DFT results

HSE06 gives an ultrathin sheet of Zn2PBr (two layers, turned 180°, Br over Zn) (remark: doubtful) an electron affinity of 3.57 eV.
LDA gives an ultrathin sheet of GaSe (two layers, turned 180°, Se over Se) an electron affinity of 4.01 eV.
PBE predicts that TaCuS2 (P6_3mc) has a volume of 16.5 Å³ per atom.
r2SCAN gives ordered TaWGe0.5Si3.5 (Pm) (2 + 2 superlattice) a formation energy of -0.29 eV per atom.
PBE+D3(BJ) gives ordered Hg0.5Mg0.25Zn0.25Se0.5Te0.5 (Pmm2) (2 + 2 superlattice) (remark: doubtful: it includes the strain energy of another functional's geometry) a formation energy of -0.40 eV per atom.
rev-vdW-DF2 predicts that Be4IBr6Cl (Pm) (2 + 2 superlattice) has a formation energy of -1.24 eV per atom.
PBEsol predicts that VNbO4 (I-4m2) has a density of states within about 0.4 eV of the Fermi level of 0.525 states/eV per atom, a spin polarisation near the Fermi level of 86.68 % and a largest spin moment on one atom of 1.647 μB.
rev-vdW-DF2 gives a sheet of MoTe2 (two layers, turned 180°, Te over Mo) a lattice constant a of 3.531 Å, a mean distance to the nearest neighbour of 2.729 Å, a height between the outermost atoms of 10.66 Å and a spacing of the two layers' centres of 7.036 Å.
PBEsol gives an ultrathin sheet of WTe2 (two layers, parallel, Te over a hollow) (remark: doubtful) an electron affinity of 3.67 eV.
r2SCAN+D3(BJ)-ATM predicts that an ultrathin sheet of Y2Te2Se (two layers, turned 180°, Te over Te) has a binding energy of the two layers of 0.150 J/m².
PET-MAD-S 1.6 (machine-learned potential) predicts that Hf2CN (P4/nmm) (2 + 2 superlattice) has a volume of 12.1 Å³ per atom.
r2SCAN+rVV10 gives an ultrathin sheet of WSSe (two layers, turned 180°, Se over S) (remark: doubtful) an ionization potential of 5.99 eV.
PBEsol gives Li2TaNbN2Cl2 (P-6m2) (3 + 3 superlattice) a volume of 13.2 Å³ per atom.
LDA predicts that an ultrathin sheet of NbS2 (two layers, parallel, S over Nb) has a density of states within about 0.2 eV of the Fermi level of 0.845 states/eV per atom.
PET-OMat-S (machine-learned potential) gives ordered GaAl0.5In0.5NAs (P3m1) (2 + 2 superlattice) a formation energy of -0.04 eV per atom.
When TaSnS2 (P63/mmc) is measured, the band gap is 0 eV (a metal, no gap). PBEsol predicts that TaSnS2 (P6_3/mmc) has a computed band gap of 0.00 eV.
PBE gives Pd2PbGe (Pmn2_1) a density of states within about 0.4 eV of the Fermi level of 0.339 states/eV per atom.
PBEsol gives ZrNbCN (P4/nmm) (2 + 2 superlattice) a formation energy of -1.29 eV per atom.
PET-OMAD-S (machine-learned potential) gives Mg3Sb2As2P2 (Cmm2) (1 + 1 superlattice) a bulk modulus of 48 GPa.
PBE predicts that Fe2CoNiB4 (Pmm2) (1 + 1 superlattice) (remark: doubtful: the average over energy may be far from the value at the Fermi level itself, and can even change the other way) has a density of states within about 0.4 eV of the Fermi level of 0.491 states/eV per atom and a spin polarisation near the Fermi level of -8.58 %.
PBEsol gives ordered Cd0.25Mg0.75Se0.5S0.5 (Pm) (2 + 2 superlattice) a mean electron effective mass of 0.19 electron masses.
r2SCAN+rVV10 gives an ultrathin sheet of WS2 (two layers, turned 180°, S over S) an electron affinity of 3.95 eV.
mBJ gives NaLiMgGeO4 (C2/m) (2 + 2 superlattice) a mean electron effective mass of 0.52 electron masses.
PBEsol predicts that an ultrathin sheet of C (two layers, parallel, C over C) (remark: doubtful) has a work function of 4.32 eV.